Simulation summary

formula	symmetry	system	method	remark	result
gallium nitride	P6_3mc	edge-type threading dislocation, Burgers vector 1/3⟨11-20⟩, line along [0001], glide plane (1-100), core structure: 5/7 ring, dipole array with cores 17 Å apart	HSE06 on r2SCAN geometries	not checked against measurements	line energy (core and elastic parts) 2.322 eV/Å
indium arsenide	F-43m	perfect 0° (screw) dislocation, b = 1/2⟨110⟩, line direction ⟨110⟩, lowest-energy core found, periodic dislocation dipole, core separation 21 Å	LAK on r2SCAN geometries	not checked against measurements; a split core, whose energy depends on the cell; the lowest core is split in two, so its energy depends on the cell	line energy (core and elastic parts) 0.635 eV/Å
gallium arsenide	F-43m	interstitial-type Frank partial dislocation, Burgers vector 1/3⟨111⟩, line along ⟨110⟩, fault plane (111), core structure: 5/7 ring, with every atom fourfold, dipole array with cores 20 Å apart	dielectric-dependent r2SCAN hybrid on r2SCAN geometries	not checked against measurements; the cell has little or no gap, so it may not be converged; an electronic state is unsure	line energy (core, elastic and stacking fault parts, mean of the As and Ga cores) 1.108 eV/Å
aluminum arsenide	F-43m	90° Shockley partials, Burgers vector 1/6⟨112⟩, line along ⟨110⟩, glide plane (111), core structure: glide set, with the double-period reconstruction, dipole array with cores 20 Å apart	dielectric-dependent r2SCAN hybrid on r2SCAN geometries	not checked against measurements	line energy (core, elastic and stacking fault parts, mean of the Al and As cores) 0.642 eV/Å
C	Fd-3m	Lomer edge dislocation, Burgers vector 1/2⟨110⟩, line along ⟨110⟩, glide plane (001), core structure: 5/7 ring, dipole array with cores 12 Å apart	dielectric-dependent r2SCAN hybrid on r2SCAN geometries	not checked against measurements; the crystal between the cell's cores is strongly sheared	line energy (core and elastic parts) 3.480 eV/Å
aluminum antimonide	F-43m	perfect dislocation of 60° character, Burgers vector 1/2⟨110⟩, line along ⟨110⟩, glide plane (111), core structure: glide set, with a 5/7 ring and a single period, dipole array with cores 21 Å apart	HSE06 on r2SCAN geometries	not checked against measurements	line energy (core and elastic parts, mean of the Al and Sb cores) 0.819 eV/Å
aluminum nitride	P6_3mc	TSD with Burgers vector 1c, b = [0001], line direction [0001], lowest-energy core found, dislocation dipole with 19 Å core separation	HSE06 on r2SCAN geometries	not checked against measurements	line energy (core and elastic parts) 4.371 eV/Å
germanium	Fd-3m	negative Frank partial dislocation, Burgers vector 1/3⟨111⟩, line along ⟨110⟩, fault plane (111), core structure: 5/7 ring, with every atom fourfold, dipole array with cores 17 Å apart	dielectric-dependent r2SCAN hybrid on r2SCAN geometries	not checked against measurements; the cell has little or no gap, so it may not be converged; an electronic state is unsure	line energy (core, elastic and stacking fault parts) 1.013 eV/Å
silicon carbide	F-43m	perfect 0° (screw) dislocation, Burgers vector 1/2⟨110⟩, line along ⟨110⟩, core structure: shuffle set, in the middle of a six-membered ring, dipole array with cores 15 Å apart	dielectric-dependent r2SCAN hybrid on r2SCAN geometries	not checked against measurements	line energy (core and elastic parts) 2.249 eV/Å
zinc selenide	F-43m	perfect 0° (screw) dislocation, b = 1/2⟨110⟩, line direction ⟨110⟩, lowest-energy core found, periodic dislocation dipole, core separation 20 Å	dielectric-dependent r2SCAN hybrid on r2SCAN geometries	not checked against measurements	line energy (core and elastic parts) 0.569 eV/Å
gallium phosphide	F-43m	perfect 0° (screw) dislocation, Burgers vector 1/2⟨110⟩, line along ⟨110⟩, core structure: glide set, reconstructed with a double period, dipole array with cores 19 Å apart	dielectric-dependent r2SCAN hybrid on r2SCAN geometries	not checked against measurements	line energy (core and elastic parts) 0.937 eV/Å
Si	Fd-3m	90° Shockley partial, Burgers vector 1/6⟨112⟩, line along ⟨110⟩, glide plane (111), core structure: glide set, with the single-period reconstruction, dipole array with cores 19 Å apart	HSE06 on r2SCAN geometries	not checked against measurements	line energy (core, elastic and stacking fault parts) 0.600 eV/Å